{"compound": "Al diffusion along the Σ13 (510)[001] symmetric tilt grain boundary in fcc Cu", "method": "RPBE", "remark": "the same calculation in r2SCAN missed its lab check", "Al–V pair migration energy along [001] (Cu sites) [eV]": 0.61, "Al–V pair migration energy along [15̄0] (Cu sites) [eV]": 1.27, "diffusion barrier of the Al interstitial or interstitialcy along [001] [eV]": 0.33}